Simulation summary

HISS run on CoPd3Ni4 (I4/mmm), (100) surface, 5.5 Å film (remark: doubtful: the cells may be in different spin or electronic states, so their differences needn't come from the stated change) finished: DOS within ~0.2 eV of EF = 0.213 states/eV per atom, spin polarization near EF = -8.30 %, maximum local spin moment = 2.476 μ_B
PBEsol run on orthorhombic lead tin sulfide PbSnS2 (010) (Pmmn, orthorhombic), thickness t = 8.8 Å finished: ionization potential (IP) = 4.07 eV
WC run on VW intermetallic, (001)-cut slab, roughly 9 Å in thickness, a {110} face of the cubic parent, outermost vanadium substituted with hafnium finished: DOS within ~0.2 eV of EF = 0.994 states/eV per atom
PBEsol run on tetragonal Mg3Sc4Cu intermetallic (P4/mmm, tetragonal) finished: DOS within ~0.2 eV of EF = 1.102 states/eV per atom
HSE06 run on monoclinic Hf2Co4Ga3 intermetallic (C2/m, monoclinic), (001) surface, thickness t = 7.8 Å finished: calculated band gap Eg = 0.00 eV
HSE06 run on monoclinic Al4Ga2AsSb5 (C2, monoclinic), Ge_Sb defect (site 2 of 5), 1/15 substitution finished: calculated largest spacing between adjacent energy levels near the Fermi level = 1.205 eV, calculated highest occupied to lowest unoccupied eigenvalue gap = 0.000 eV
MACE-MPA-0 (machine-learned potential) run on tetragonal Zr5Ru4Cu intermetallic (P4/mmm, tetragonal) finished: bulk modulus K = 163 GPa
HSE06 run on orthorhombic SrAu3Sn3 intermetallic (Pmmn, orthorhombic) finished: calculated band gap Eg = 0.00 eV
SCAN run on Fe3Ni (Pm-3n) finished: DOS within ~0.4 eV of EF = 0.619 states/eV per atom, spin polarization near EF = -57.56 %, maximum local spin moment = 2.817 μ_B
r²SCAN+D3(BJ) run on titanium dichloride, Zr_Ti defect in a sheet, 1/12 substitution finished: ionization potential (IP) = 4.35 eV
HISS run on calcium iridium phosphide CaIrP, (100)-cut slab, roughly 8 angstroms thick, using the ordered phase's crystallographic axes, outermost calcium atoms replaced by lanthanum finished: DOS within ~0.2 eV of EF = 0.439 states/eV per atom
HISS run on Au4In10Bi (P-1) finished: DOS within ~0.4 eV of EF = 0.303 states/eV per atom